Calculated properties

CoPt3Si4 (P21/m, no. 11), +2% (010) biaxial strain | DFT (PBEsol) | mean density of states in a window of roughly ±0.4 eV centred on E_F: 0.269 states/eV per atom | ΔE vs. the undeformed cell: 8.837 meV per atom | mean biaxial stress (tension positive): 4.878 GPa
Si8TaW3 (Immm, no. 71) | DFT (PBE) | mean density of states in a window of roughly ±0.4 eV centred on E_F: 0.231 states/eV per atom
ordered Sn0.5Ge0.5Bi2Te4 (C2/m, no. 12) | r²SCAN+rVV10 | mean density of states in a window of roughly ±0.4 eV centred on E_F: 0.416 states/eV per atom
ordered HfSbTe0.5Se0.5 (P21/m, no. 11), at a pressure of 3 GPa | r2SCAN meta-GGA | mean density of states in a window of roughly ±0.4 eV centred on E_F: 0.391 states/eV per atom
ordered Ni2Si0.25Ge0.75 (P-6m2, no. 187), at a pressure of 8 GPa | DFT-LDA | mean density of states in a window of roughly ±0.4 eV centred on E_F: 0.533 states/eV per atom
Co3Th (R-3m, no. 166) | r2SCAN meta-GGA | mean density of states in a window of roughly ±0.4 eV centred on E_F: 1.083 states/eV per atom | spin polarization near the Fermi level: -57.59 % | max. atomic spin moment m_s: 1.333 μB
MoRe3S4Te4 (R3m, no. 160), +3% equibiaxial strain in (0001), other strain components zero | LDA+SOC | mean density of states in a window of roughly ±0.4 eV centred on E_F: 0.274 states/eV per atom
AlAsIn2Sb2 (C2/m, no. 12) | DFT (PBEsol) | mean density of states in a window of roughly ±0.4 eV centred on E_F: 0.348 states/eV per atom